When the (110) surface of Y5Pd4Ga (P4/mmm) (7.4 Å film) is calculated with PBEsol, the DOS within ~0.2 eV of EF is 0.734 states/eV per atom.

When a (010) slab of AlNi5 (~11 Å thick ({110} of the parent cubic lattice)) is calculated with PBEsol, the DOS within ~0.2 eV of EF is 1.322 states/eV per atom, the spin polarization P close to the Fermi level is -55.13 % and the max. atomic spin moment ms is 0.397 μB.